NbIr5Al4 (P4/mmm) by r2SCAN -> interband part of Im ε(ω) at a photon energy of 0.5 eV 33, interband part of Im ε(ω) at a photon energy of 0.75 eV 16, interband part of Im ε(ω) at a photon energy of 1 eV 10, interband part of Im ε(ω) at a photon energy of 1.25 eV 13, interband part of Im ε(ω) at a photon energy of 1.5 eV 17, interband part of Im ε(ω) at a photon energy of 2 eV 19
Ba2Au3Ga4Si (P-4m2) by r2SCAN -> interband part of Im ε(ω) at a photon energy of 0.5 eV 84, interband part of Im ε(ω) at a photon energy of 0.75 eV 62, interband part of Im ε(ω) at a photon energy of 1 eV 35, interband part of Im ε(ω) at a photon energy of 1.25 eV 30, interband part of Im ε(ω) at a photon energy of 1.5 eV 25, interband part of Im ε(ω) at a photon energy of 2 eV 17